Computed values

compound  case  theory  Fermi contact hyperfine coupling a_iso of ¹⁷O [MHz]  ¹⁷O dipolar hyperfine coupling T (A∥ = a_iso + 2T) [MHz]  ¹⁷O C_Q [MHz]  integrated spin magnetization in the atom's Voronoi volume [electrons]
monoclinic hafnia  Zr–La complex (ZrHf–LaHf), charge 0, spin 1/2, about C1 symmetry, nucleus: O with 1 O at 2.09 Å and 4 Hf at 2.19 to 2.46 Å, 2.09 Å from the atom with the most spin  DD-PBE0 on HSE06 geometries  -72.6  -72.8  -7.03  0.447